First-principles data

Compound & Symmetry & Case & Theory & Remark & Result \\
\hline
Pd$_4$Fe$_2$SeS$_3$ & Cm, #8 & - & GGA-PBEsol & - & density of states N(E) averaged over approximately E$_F$ ± 0.4 eV 0.537 states/eV per atom; energy of mixing ΔE$_{mix}$ (reference states: FePd$_2$Se$_2$ and FePd$_2$S$_2$, both in space group Ibam) 3.455 meV/atom \\
Au2Ag7Ga2 & C2/m & (010) surface, 8.0 Å film & r2SCAN+SOC & doubtful & density of states N(E) averaged over approximately E$_F$ ± 0.2 eV 0.345 states/eV per atom \\
CsO$_3$Br(11$\bar{2}$0) & R3m, #160 & thickness t = 9.7 Å & HISS+SOC & - & ionization energy 8.0 eV \\
La$_2$RuN$_3$ (lanthanum ruthenium nitride) & Immm, #71 & - & HSEsol & - & density of states N(E) averaged over approximately E$_F$ ± 0.4 eV 0.474 states/eV per atom \\
AuCu3-type Al$_3$U & - & $\mathrm{H_{i}}^{0}$ center, cell size N$_{atoms}$ = 32 & HSE06 hybrid DFT & - & density of states N(E) averaged over approximately E$_F$ ± 0.4 eV 0.334 states/eV per atom; total magnetic moment per cell 0.000 μ_B; largest on-site spin moment 2.364 μ_B \\
Ba$_2$IrGaN (barium iridium gallium nitride) & P4/mmm, #123 & $\mathrm{Sr_{Ba}}$ center, 1/12 substitution & rMS-RPBEl & - & density of states N(E) averaged over approximately E$_F$ ± 0.4 eV 0.585 states/eV per atom \\
Fr$_2$ScInCl$_6$ (francium scandium indium chloride) & Fm$\bar{3}$m, #225 & $\mathrm{v_{Cl}}^{0}$ center, supercell size: 30 atoms, reference: pure elements & GGA-PBEsol & - & formation energy 3.7 eV \\
AgAlSe$_2$ (silver aluminum selenide) & P$\bar{4}$m2, #115 & - & PET-OMat-S+D3(BJ) (machine-learned potential) & - & G$_{Hill}$ 16.26 GPa; modulus of elasticity (Hill average) 44.71 GPa; elastic constant C$_{11}$ 89.76 GPa; elastic constant C$_{12}$ 32.42 GPa; elastic constant C$_{13}$ 52.30 GPa; elastic constant C$_{33}$ 85.92 GPa \\
Al4NPAs2 & Pmm2 & C substituting for N, 1 in 4 & GGA-PBEsol & - & density of states N(E) averaged over approximately E$_F$ ± 0.4 eV 0.165 states/eV per atom \\
NaCsPH & P3m1, #156 & $\mathrm{Ge_{P}}$ center, 11.1% Ge-doped & r2SCAN meta-GGA & doubtful & mean shortest interatomic distance from the doping site 1.615 Å \\
VB$_3$ (vanadium boride) & R$\bar{3}$m, #166 & (11$\bar{2}$0) facet, thickness t = 7.3 Å & r2SCAN meta-GGA & - & average nearest-neighbor distance 1.813 Å; distance between the top and bottom atomic planes of the slab 5.978 Å; minimum distance between any two atoms 1.646 Å \\
Mo2SSe3 & Pmm2 & neutral S vacancy, 48-atom cell, from the pure elements & DFT-LDA & doubtful: it includes the strain energy of another functional's geometry & formation energy 3.5 eV \\
PbCs$_2$BrI$_3$(1 0 0) & Immm, #71 & thickness t = 8.8 Å & HSE06 hybrid DFT & - & calculated VBM–CBM gap 2.6 eV \\
AgGa$_2$Se$_4$ (silver gallium selenide) & P$\bar{4}$2m, #111 & $\mathrm{Mn_{Ag}}$ center, 1/4 substitution & HSE06 hybrid DFT & doubtful & ΔE$_{sub}$ -2.3 eV \\
intermetallic Pt$_2$Ag(1 0 0) & P2$_1$/m, #11 & thickness t = 8.1 Å & EAM (force field) & - & surface energy σ 1.2 J m-2 \\
YPo(0 0 1) & Fm$\bar{3}$m, #225 & thickness t = 15.6 Å & DFT-LDA & - & density of states N(E) averaged over approximately E$_F$ ± 0.2 eV 0.467 states/eV per atom \\
Tl$_5$F$_3$Br$_2$ & C2/m, #12 & $\mathrm{S_{F}}$ center (4-fold site), 1/9 substitution & DFT-LDA & doubtful & total magnetic moment per cell 0.479 μ_B; largest on-site spin moment 0.173 μ_B \\
intermetallic Y$_5$Fe$_2$(0 0 1) & C2/c, #15 & thickness t = 10.3 Å & r2SCAN meta-GGA & - & average nearest-neighbor distance 2.599 Å; distance between the top and bottom atomic planes of the slab 9.152 Å; minimum distance between any two atoms 2.341 Å \\
rutile-type RuO$_2$(1 0 0) & - & thickness t = 8.9 Å & r2SCAN meta-GGA & - & average nearest-neighbor distance 1.915 Å; distance between the top and bottom atomic planes of the slab 8.654 Å; minimum distance between any two atoms 1.891 Å \\
GeTe$_2$ & I$\bar{4}$, #82 & $\mathrm{Ga_{Ge}}$ center, 1/10 substitution & vdW-DF3-opt1 & doubtful: it includes the strain energy of another functional's geometry & ΔE$_{sub}$ -0.6 eV \\
Nb5PdSe8 & Pm & far pair & r2SCAN meta-GGA & - & a 10.11 Å; unit-cell edge length b 7.086 Å; c lattice constant 10.06 Å; shortest Pd···Pd pair distance d$_{min}$ 4.277 Å \\
cristobalite-type GeO$_2$(1 0 1) & P4$_1$2$_1$2, #92 & thickness t = 12.3 Å & DFT-LDA & - & surface energy σ 0.8 J m-2 \\
CaPtP (calcium platinum phosphide) & Pmc2$_1$, #26 & $\mathrm{B_{i}}^{0}$ center, supercell size: 24 atoms, reference: pure elements & r2SCAN meta-GGA & - & formation energy 2.5 eV \\
V$_2$TiO$_5$ (vanadium titanium oxide) & Cmcm, #63 & (0 0 1) facet, thickness t = 14.6 Å & HSE06 hybrid DFT & - & ionization energy 4.8 eV \\
SnAs (tin arsenide) & R3m, #160 & 2D sheet, 3-layer slab & HSE06+D3(BJ) & doubtful & electron affinity 4.3 eV \\
intermetallic RuZn$_4$(1 1 0) & I4/m, #87 & thickness t = 17.7 Å & r2SCAN meta-GGA & - & electron work function 3.6 eV \\
Hf$_2$GeN & P6$_3$/mmc, #194 & $\mathrm{C_{N}}$ center, 1/8 substitution & r2SCAN meta-GGA & doubtful & ΔE$_{sub}$ 0.8 eV \\
NbAlCN(11$\bar{2}$0) & P3m1, #156 & thickness t = 8.1 Å & DFT-LDA & - & density of states N(E) averaged over approximately E$_F$ ± 0.2 eV 0.282 states/eV per atom \\
intermetallic Pd$_3$Sn & I4/mmm, #139 & $\mathrm{H_{i}}^{0}$ center, Pd-rich limit, 32-atom supercell & OFR2 & doubtful: it includes the strain energy of another functional's geometry & formation energy 0.4 eV \\
intermetallic V$_3$W$_2$Mo$_3$(0 1 0) & Immm, #71 & thickness t = 6.5 Å & r2SCAN meta-GGA & - & electron work function 4.8 eV \\
Zn$_3$Cd$_3$S$_4$Se$_2$ & P$\bar{4}$m2, #115 & $\mathrm{v_{Zn}}^{0}$ center (next to 4 S), cell size N$_{atoms}$ = 24 & HSE06 hybrid DFT & doubtful: the moment doesn't fit the electron count, so bands are partly filled on this k-mesh & calculated widest DOS gap near the Fermi level E$_F$ 1.811 eV; calculated energy of the lowest unoccupied state relative to the highest occupied state 0.000 eV; total magnetic moment per cell 1 μ_B; largest on-site spin moment 0.237 μ_B \\
Ni$_6$SiS$_2$ & I4mm, #107 & - & GGA-PBEsol & - & lowest ω$_{opt}$(Γ) (< 0 if imaginary) 66.30 1/cm \\